Calculated properties

[r2SCAN+rVV10 and r2SCAN] In₃CuSe₅ in P1: mean electronic permittivity = 8.56
[r2SCAN+rVV10 and r2SCAN] CdHgS₂ in I4̄2d: mean electronic permittivity = 7.30
[DFT (r2SCAN)] Ag₂HPO₄ in P3₁12: mean electronic permittivity = 3.50
[DFT (r2SCAN)] SrK₄Si₃O₉ in Ama2: mean electronic permittivity = 2.53
[DFT (r2SCAN)] half-Heusler PtHoSb: mean electronic permittivity = 18.09
[DFT (r2SCAN)] LiSrTa2O6(OH) in Ama2: mean electronic permittivity = 4.04
[r2SCAN+rVV10 and r2SCAN] CdInAsS in R3m: mean electronic permittivity = 8.55
[DFT (r2SCAN)] Cu2HgSiSe2S2 in Fmm2: mean electronic permittivity = 9.54
[DFT (r2SCAN)] Ir₂CaP₂ in P3₂21: mean electronic permittivity = 29.02
[DFT (r2SCAN)] pyrochlore Sc₂Si₂O₇: mean electronic permittivity = 4.11
[r2SCAN+rVV10 and r2SCAN] In₂CdSiAs₄ in I4̄2m: mean electronic permittivity = 11.88
[DFT (r2SCAN)] YAl3C3 in P63/mmc: mean electronic permittivity = 10.14
[DFT (r2SCAN)] VNbO₅ in Pnma: mean electronic permittivity = 4.83